[rev-vdW-DF2] Ti(cyclo[CCHCHCHCH]) adsorbed on Al-terminated γ-TiAl(110) (remark: this method missed its lab check): E_f [reference phases: Ti(s), CH4(g), H2(g)] = 4.63 eV
[r²SCAN+SOC + Boltzmann transport with a constant mean free path] tetragonal Pd5InSe [P4/mmm], after r2SCAN structural relaxation (remark: the same calculation in r2SCAN missed its lab check): ordinary low-field Hall coefficient R_H for B ∥ a at 295 K (negative for electrons) = -5.57 ×10⁻¹⁰ m³/C, low-field ordinary Hall coefficient R_H at 295 K for B ∥ c = -4.51 ×10⁻¹⁰ m³/C, direction-averaged ordinary low-field Hall coefficient R_H at 295 K (negative for electrons) = -5.22 ×10⁻¹⁰ m³/C
[r²SCAN+rVV10] amorphous SiO2 with 4.1 OH per 100 Å² of surface, MoO2Cl2 adsorbed on a full inhibitor layer of butylphosphonic acid (bound by BuPO3H2 + OH* → PC4H10O3* + H2O; 3.4 per nm²), 1.45 nm² supercell (remark: not checked against measurements; includes a rearrangement of the surface; one patch of a glass that a learned potential made; the slab has a lower form): adsorption energy for molecular (undissociated) adsorption, negative if favorable = -0.87 eV
[optB88-vdW on rev-vdW-DF2 geometries] pristine Cu2O(111), ordered monolayer of the phosphonic acid C7H9O3P (R-PO(OH)2 → RPO3H* + H*, R = benzyl, H* on a surface anion) (remark: this kind of calculation missed its lab check; a non-stoichiometric surface may be more stable; at one density or more, not every molecule is bonded to the surface; at one density or more, protons moved, so the layer isn't quite the equation's product; at one density or more, includes a rearrangement of the surface): most favorable packing density by energy per molecule (3.23 or 4.84) = 3.23 molecules/nm²
[HSE06 on r²SCAN geometries] a-InGaZnO4 (cooling rate 270 K/ps), O atom (bonded to 2 In, 1 Ga and 1 Zn; 3.64 Å from the defect) (the lower in coupling of 2 such) at interstitial H (charge -1; as a hydroxyl; nearest metals Zn at 2.5 Å, Ga at 2.8 Å, In at 2.9 Å, Zn at 3.0 Å and Ga at 3.1 Å) (remark: such values missed their lab check; a learned potential made the glass; metals trap two of the electrons, and in HSE06 such forms are almost never as stable as charge +1; includes a lasting rearrangement of the glass): ¹⁷O quadrupolar coupling constant C_Q = 2.43 MHz
[r²SCAN+rVV10] La,Ce-codoped m-ZrO2 (P21/c), 6.25% La and 3.12% Ce per cation site, compensating V_O on 1.56% of O sites, relaxed lattice parameters and positions (zero stress), one Zr29La2CeO63 SQS, no configurational averaging: Born effective charge Z* of La (average) = 4.31 e, Born effective charge Z* of Zr (average) = 5.30 e, Born effective charge Z* of Ce (average) = 5.50 e, Born effective charge Z* of O (average) = -2.66 e
[RPBE//rev-vdW-DF2] dissociation of adsorbed CH3CH2CH2CH3 into adsorbed CH3CH2CH2CH2 and H on Ni/Si-terminated NiSi(010) (b < a < c setting) (remark: not checked against measurements): Δ_rE for separately adsorbed species = -0.27 eV
[PBEsol] polar o-HfO2 with 12.5% of the cations replaced by Cr and 3.12% of the O sites left vacant as compensation, relaxed lattice parameters and positions (zero stress), one Hf28Cr4O62 SQS, no configurational averaging (remark: not checked against measurements): lattice constant a = 5.200 Å, unit-cell parameter b = 4.988 Å, c-axis lattice constant = 5.039 Å
[rev-vdW-DF2] Ag_Si in TaSi2(10-12) (Si termination, depth 0.4 Å) (remark: this method missed its lab check on pure metals): reaction energy ΔE for host + Ag(s) → Ag-substituted host + Si(s) = 1.11 eV, ΔE_seg (this site minus the equivalent site at 4.2 Å depth) = -1.17 eV
[r²SCAN] Au at the Σ5 (210)[001] symmetric tilt grain boundary in fcc Cu, substituting for Cu 2.6 Å from the boundary plane, one solute atom per 0.86 nm² (remark: this method missed its lab check): E_seg relative to a substitutional site in bulk Cu (negative if bound) = -0.06 eV
[RPBE//rev-vdW-DF2] *CH3NCCH → *CH2NCCH + *H over Ru(10-11): E_a from the adsorbed reactant = 0.87 eV
[LC-ωPBE-D3(BJ)/SMD//B3LYP-D4 with no outer waters] aqueous conversion of [Fe(CH2O2)(OH)(H2O)4]²⁺ (octahedral, sextet, ligand bound by 1 carboxyl O, protonated at carboxyl O) to [Fe(CHO2)(H2O)5]²⁺ (octahedral, sextet, ligand bound by 1 carboxyl O), balanced by liquid water; ligand, in any protonation state: formate (remark: not checked against measurements): ΔG°(25 °C) = -1.8 kJ/mol
[transition-state theory with Eckart tunneling on CCSD(T)//ωB97X-D3(BJ)] metathesis reaction MoO2Cl2 + SiH2I2 → MoO2ClI + SiH2ClI in the gas phase (remark: not checked against measurements; its basis overbinds saddles with such heavy atoms, so the barrier is probably too low): common logarithm of the high-pressure limiting rate coefficient in cm³ molecule⁻¹ s⁻¹ at 100 °C = -27.6, common logarithm of the high-pressure limiting rate coefficient in cm³ molecule⁻¹ s⁻¹ at 200 °C = -25.0, common logarithm of the high-pressure limiting rate coefficient in cm³ molecule⁻¹ s⁻¹ at 300 °C = -23.3, common logarithm of the high-pressure limiting rate coefficient in cm³ molecule⁻¹ s⁻¹ at 400 °C = -22.1
[harmonic transition-state theory on RPBE//rev-vdW-DF2] the reaction BH3* → BH2* + H* on Mo(110) precovered with 10.7 F per nm², 1.12 nm² cell (remark: the layer has a lower arrangement that the search missed; the layer rearranges into a higher form than its reference, and a lower one may exist; any barrier to entering the layer is left out): log10 of the probability of reaction per impinging gas molecule at 300 °C, provided the layer does not block it = 0.0
[transition-state theory on r²SCAN+rVV10] single Al adatom on clean TiN(100) (remark: this method missed its lab check on barriers): adatom hop rate per path along the easy diffusion direction at 25 °C = 16 s⁻¹, adatom hop rate per path along the easy diffusion direction at 100 °C = 3100 s⁻¹, adatom hop rate per path along the easy diffusion direction at 250 °C = 1.3e+06 s⁻¹, adatom hop rate per path along the easy diffusion direction at 400 °C = 3.5e+07 s⁻¹
[HSE06-D3(BJ)//r²SCAN+rVV10] hydrogen-terminated Si(111) surface with one H atom bonded to each topmost Si, reaction Si-H* + MgCp2 → Si-Mg(C5H5)* + CpH (ligand exchange on a hydrogen-ended surface), 1.15 nm² supercell (remark: its k-points omit Γ, so the gap may be too wide): computed thin-slab band gap with surface states for the starting surface = 1.85 eV, highest occupied orbital energy E_HOMO of the unreacted slab (vacuum level at zero) = -5.27 eV, lowest unoccupied energy level of the starting slab with respect to vacuum = -3.42 eV, computed E_gap (thin slab, incl. surface states, TS) = 1.84 eV, computed thin-slab band gap with surface states for the product surface after any gaseous product has desorbed = 1.85 eV, slab HOMO energy vs. vacuum after reaction (any gas-phase product removed) = -4.99 eV
[ωB97X-D3(BJ)] gaseous Sn(OAc)2, name: bis(acetato)tin: Hirshfeld charge q(Sn) = 0.50 e, Hirshfeld charge on each acetato ligand = -0.25 e
[r²SCAN+rVV10] β-ZrF4(100) with one added ZrF4 unit, ligand transfer F* + SiCl4 → Cl* + SiFCl3, which hands Cl to the added Zr atom (originally bonded to 6 F), 1.54 nm² cell: product-state length of the new Cl-Zr bond = 2.35 Å
[PBEsol] w-GaN:B with B at 2.08% of cation sites, zero stress, one Ga47BN48 SQS supercell, coherent switching path through the planar layered-hexagonal structure (remark: not checked against measurements): barrier height for polarization switching = 460.6 meV per formula unit, ΔE(reversed − initial), same dopant site occupancy = 0.0 meV per formula unit
[HSE06 ΔSCF on r²SCAN geometries] amorphous In-Ga oxide (In:Ga = 1:1), In atom (neighbours O at 2.04, 2.07, 2.10, 2.16 and 2.27 Å; nearest metal In at 3.09 Å; 3.1 Å from the defect) at interstitial H (charge +1; as a hydroxyl; nearest metals Ga at 2.4 Å, In at 2.7 Å, Ga at 2.8 Å, In at 2.9 Å and In at 3.1 Å) (remark: not checked against measurements; a learned potential made the glass; includes a lasting rearrangement of the glass; without the cell's charged background, about 0.2 eV higher per unit of positive charge): ΔBE(In 3d) relative to the In mean in the defect-free film = 0.57 eV
[HSE06-D3(BJ)//r²SCAN+rVV10] a-Si3N4 slab terminated by NH2 (4.3 nm⁻²) and NH (4.3 nm⁻²), reaction N-H* + SiH3Cl → N-SiH2Cl* + H2, 1.16 nm² supercell (remark: r2SCAN+rVV10 missed its lab check on barriers; its edge-sharing tetrahedra may be unusually reactive; one patch of a glass that a learned potential made; other bonds change too; the slab has a lower form): transition-state energy relative to the adsorbed state = 1.60 eV, ΔE_TS (vs. separated reactants) = 0.56 eV
[transition-state theory on RPBE with r²SCAN+rVV10's prefactor] a single W adatom on W(110) with Mg in a quarter of its top layer (remark: not checked against measurements; the added element's arrangement is assumed): adatom hop rate per path along the easy diffusion direction at 25 °C = 1.6e-32 s⁻¹, adatom hop rate per path along the easy diffusion direction at 100 °C = 1.4e-23 s⁻¹, adatom hop rate per path along the easy diffusion direction at 250 °C = 2.3e-13 s⁻¹, adatom hop rate per path along the easy diffusion direction at 400 °C = 1.1e-07 s⁻¹
[r²SCAN on HSE06 geometries] aluminum nitride (AlN), H interstitial next to a C-on-N substitution, charge -1, spin 1/2, about Cs symmetry, nucleus: C with 1 H at 1.76 Å and 4 Al at 1.91 to 1.96 Å, part of the defect, 1.76 Å from the atom with the most spin (remark: this charge is never the stable one): Voronoi spin population of the atom = 0.245 electrons
[r²SCAN on r²SCAN+rVV10 geometries] bare RuAl(110), C atom (bonded to 3 C and Ru; one of 2 alike) of intact adsorbed tricarbonyl(2,3-dimethylbutadiene)ruthenium, coverage 1.00 per nm² (remark: at best metastable, as a reacted form is lower): net Bader charge of the carbon atom in the ground state = -0.12 e, range of initial-state C 1s core-level shifts among like atoms (max − min) = 0.21 eV